Computed values

Task: estimate the PBEsol (partly with r²SCAN force constants) + T-matrix and Boltzmann transport result for Pt on Si's site in 4H-SiC (P63mc) (4H polytype, hexagonal (h) Si site, charge -1, 3 unpaired electrons, no free-carrier scattering, 1e20 defects/cm³) (remark: the same calculation in r2SCAN missed its lab check on dopants that give free carriers; the defect's scattering is probably a little low; leaves out scattering by the defect's spin or reorientation; from a small supercell, whose images affect the defect strongly).
Answer: defect contribution to the mean phonon scattering rate at 2 THz 11 ns⁻¹, defect contribution to the mean phonon scattering rate at 3 THz 1000 ns⁻¹, defect contribution to the mean phonon scattering rate at 4 THz 76 ns⁻¹, defect contribution to the mean phonon scattering rate at 6 THz 43 ns⁻¹, defect contribution to the mean phonon scattering rate at 8 THz 92 ns⁻¹ and defect contribution to the mean phonon scattering rate at 12 THz 100 ns⁻¹